| crystal | symmetry | system | theory | remark | result |
|---|---|---|---|---|---|
| hafnium oxide (HfO2) | #29 | silicon-titanium pair (Si_Hf–Ti_Hf), charge -3, spin 3/2, about C1 symmetry, nucleus: O with 3 Hf at 2.07 to 2.18 Å, 4.56 Å from the atom with the most spin | HSE | a state with opposed spins is lower; the ground state is unsure; the electron may be partly the host's own | isotropic ¹⁷O hyperfine coupling a -7.83 MHz; axial ¹⁷O hyperfine coupling b (A∥ = a + 2b) -1.07 MHz; quadrupole coupling eQVzz/h of ¹⁷O 1.70 MHz; field-gradient asymmetry η 0.84; net spin on the atom (in its Voronoi cell) 0.033 electrons; net s spin on the atom (in its PAW sphere) 0.003 electrons |
| a-InGaZnO (In:Ga:Zn = 2:1:2) | - | O atom (bonded to 2 In, 1 Ga and 1 Zn; 3.18 Å from the defect) at interstitial H (charge -1; as H on metal; nearest metals Zn at 1.7 Å, Ga at 2.0 Å, Zn at 2.0 Å, Ga at 3.1 Å and Zn at 3.2 Å) | r²SCAN | not checked against measurements; a learned potential made the glass; usually not the lowest form at this charge; without the cell's charged background, about 0.2 eV higher per unit of positive charge; with the core hole its sign may differ | initial-state O 1s binding-energy shift (relative to its element's mean in the defect-free film) -0.42 eV; initial-state O 1s binding-energy shift (relative to the same atom without the defect) 0.05 eV |